Within rev-vdW-DF2, the band of the Si-O stretch of OH bonded to Si (mixed with the motion of the slab's own bonds; 3 modes per cell) at the reacting site after the step Al-O-H* + HfCl4 → Al-O-HfCl3* + HCl (earlier: AlMe3 monomer binds at O-H and loses Me as CH4, then H2O replaces the grafted group's Me with OH, releasing CH4 (twice)) on α-cristobalite SiO2(101) slab bearing 4.9 single silanols (≡Si-OH) per square nanometer of surface (1.6 nm² cell) (remark: not checked against measurements; the product may have lower forms) is found to have an IR intensity per cell with the field normal to the surface of 52 km/mol.